r²SCAN+rVV10 predicts that the 180° domain wall on (010) in polar orthorhombic (Pca21) HfO2 (with the tetragonal pattern reversed and the polar layers in register, which is locally Pbca, at +2% biaxial strain across the polar axis) (remark: not checked against measurements) has a γDW of 9.4 mJ/m², an Eb for whole-wall migration by one step, oxygen staying within its cation tetrahedron of 692.4 mJ/m², an electric field at which the rigid-wall migration barrier vanishes at 0 K, with oxygen staying inside its cation tetrahedron of 43 MV/cm, a polarisation jump ΔP across the wall, oxygen not leaving its cation tetrahedron of 93.4 μC/cm² and an expansion perpendicular to the domain wall of -4 pm.
PBEsol predicts that the 180° domain wall on the (314̄0) plane in wurtzite GaN (an IDB* with a kink every 3½ cells, whose step moves those kinks, at -1% biaxial strain across the polar axis) (remark: not checked against measurements) has a γDW of 377.2 mJ/m², a DW migration barrier (whole wall, one step) of 160.0 mJ/m² and a polarization change from one side of the DW to the other of 275.6 μC/cm².
r²SCAN gives the 180° domain wall on the (101̄0) plane in wurtzite ZnO (the zigzag inversion boundary IDB*, at +2% biaxial strain across the polar axis) (remark: not checked against measurements) a γDW of 144.6 mJ/m², a DW migration barrier (whole wall, one step) of 172.0 mJ/m² and a polarization change from one side of the DW to the other of 152.3 μC/cm².
r²SCAN gives a 180° domain wall on the (100) plane of Pca2_1 ZrO₂ (with the tetragonal pattern kept and the polar layers in register, at -3% biaxial strain across the polar axis) (remark: not checked against measurements) a γDW of 251.2 mJ/m², an Eb for whole-wall migration by one step, oxygen staying within its cation tetrahedron of 43.1 mJ/m² and a polarisation jump ΔP across the wall, oxygen not leaving its cation tetrahedron of 125.6 μC/cm².
r²SCAN on r²SCAN+rVV10 geometries gives the 180° domain wall on (21-30) in wurtzite Zn0.917Mg0.083O (an IDB* with a kink every 2½ cells, whose step moves those kinks, one random arrangement of 216 sites) (remark: not checked against measurements) a γDW of 185 mJ/m².
LDA on r²SCAN+rVV10 geometries predicts that a 180° domain wall on the (110) plane of Pca2_1 Hf₀.₅Zr₀.₅O₂ (a twin that exchanges a and b, by the operation (b,a,-c), cations ordered in planes that alternate along c) (remark: not checked against measurements) has a γDW of 522.8 mJ/m² and an Eb for whole-wall migration by one step, oxygen staying within its cation tetrahedron of 90.7 mJ/m².
r²SCAN+rVV10 predicts that the 180° domain wall on the (112̄0) plane in wurtzite Al₀.₇₅₀Mg₀.₁₂₅Zr₀.₁₂₅N (the armchair inversion boundary, one random arrangement of 240 sites) (remark: not checked against measurements) has a γDW of 261 mJ/m² and an average Peierls-type barrier for one-step motion of a flat domain wall of 187 mJ/m².
r²SCAN on r²SCAN+rVV10 geometries gives the 180° domain wall on the (213̄0) plane in wurtzite Al₀.₅₄₆Sc₀.₄₅₄N (an IDB* with a kink every 2½ cells, whose step moves those kinks, one random arrangement of 216 sites) (remark: not checked against measurements) a γDW of 196 mJ/m².
PBEsol predicts that the 180° domain wall on the (213̄0) plane in wurtzite AlN (an IDB* with a kink every 2½ cells, whose step moves those kinks, at -2% biaxial strain across the polar axis) (remark: not checked against measurements) has a γDW of 318.4 mJ/m², a DW migration barrier (whole wall, one step) of 228.1 mJ/m² and a polarization change from one side of the DW to the other of 287.4 μC/cm².
r²SCAN on r²SCAN+rVV10 geometries gives the 180° domain wall on the (112̄0) plane in wurtzite Al₀.₇₀₈Sc₀.₂₉₂N (the armchair inversion boundary, one random arrangement of 240 sites) (remark: not checked against measurements) a γDW of 225 mJ/m² and an average Peierls-type barrier for one-step motion of a flat domain wall of 179 mJ/m².
r²SCAN predicts that the 180° domain wall on the (213̄0) plane in wurtzite InN (an IDB* with a kink every 2½ cells, whose step moves those kinks, at +4% biaxial strain across the polar axis) (remark: not checked against measurements; one structure has almost no gap) has a γDW of 181.4 mJ/m² and a DW migration barrier (whole wall, one step) of 81.4 mJ/m².
PBEsol on r²SCAN+rVV10 geometries gives the 180° domain wall on the (101̄0) plane in wurtzite Al₀.₈₃₃Sc₀.₀₈₃B₀.₀₈₃N (the zigzag inversion boundary IDB*, one random arrangement of 216 sites) (remark: not checked against measurements; the walls aren't all flat) a γDW of 249 mJ/m² and an average Peierls-type barrier for one-step motion of a flat domain wall of 460 mJ/m².
HSE06 on r²SCAN+rVV10 geometries gives the 180° domain wall on (10-10) in wurtzite Zn0.750Be0.250O (the zigzag inversion boundary IDB*, one random arrangement of 216 sites) (remark: not checked against measurements) a γDW of 135 mJ/m² and an average Peierls-type barrier for one-step motion of a flat domain wall of 259 mJ/m².
PBEsol on r²SCAN+rVV10 geometries gives the 180° domain wall on the (101̄0) plane in wurtzite Al₀.₈₃₃Zn₀.₀₈₃Hf₀.₀₈₃N (the zigzag inversion boundary IDB*, one random arrangement of 216 sites) (remark: not checked against measurements) a γDW of 207 mJ/m² and an average Peierls-type barrier for one-step motion of a flat domain wall of 334 mJ/m².
r²SCAN+rVV10 gives a 90° (101) domain wall with head-to-tail polarization in ferroelectric Pca2_1 Zr₀.₇₅Hf₀.₂₅O₂ (a twin that exchanges a and c, by the operation (c,-b,a), cations ordered with one Hf in each 12-atom cell) (remark: not checked against measurements) a γDW of 600.4 mJ/m², an Eb for whole-wall migration by one step, oxygen staying within its cation tetrahedron of 64.3 mJ/m², an electric field at which the rigid-wall migration barrier vanishes at 0 K, with oxygen staying inside its cation tetrahedron of 6.2 MV/cm, a polarisation jump ΔP across the wall, oxygen not leaving its cation tetrahedron of 74.8 μC/cm² and an expansion perpendicular to the domain wall of 3 pm.
r²SCAN on r²SCAN+rVV10 geometries predicts that the 180° domain wall on the (101̄0) plane in wurtzite Al₀.₅₇₄Mg₀.₂₁₃Ti₀.₂₁₃N (the zigzag inversion boundary IDB*, one random arrangement of 216 sites) (remark: not checked against measurements) has a γDW of 184 mJ/m² and an average Peierls-type barrier for one-step motion of a flat domain wall of 298 mJ/m².
r²SCAN on r²SCAN+rVV10 geometries predicts that the 180° domain wall on the (101̄0) plane in wurtzite Ga₀.₉₁₇Y₀.₀₈₃N (the zigzag inversion boundary IDB*, one random arrangement of 216 sites) (remark: not checked against measurements) has a γDW of 245 mJ/m² and an average Peierls-type barrier for one-step motion of a flat domain wall of 519 mJ/m².
r²SCAN+rVV10 predicts that the 180° domain wall on the (213̄0) plane in wurtzite Al₀.₈₃₃B₀.₁₆₇N (an IDB* with a kink every 2½ cells, whose step moves those kinks, one random arrangement of 216 sites) (remark: not checked against measurements; a lower form on the path isn't counted) has a γDW of 310 mJ/m².
LDA on r²SCAN+rVV10 geometries predicts that the 180° domain wall on the (101̄0) plane in wurtzite Al₀.₂₅₀In₀.₇₅₀N (the zigzag inversion boundary IDB*, one random arrangement of 216 sites) (remark: not checked against measurements) has a γDW of 240 mJ/m² and an average Peierls-type barrier for one-step motion of a flat domain wall of 453 mJ/m².
PBEsol predicts that the 180° domain wall on the (101̄0) plane in wurtzite SiC (the zigzag inversion boundary IDB*, at +2% biaxial strain across the polar axis) (remark: not checked against measurements) has a γDW of 427.9 mJ/m², a DW migration barrier (whole wall, one step) of 844.2 mJ/m² and a polarization change from one side of the DW to the other of 365.3 μC/cm².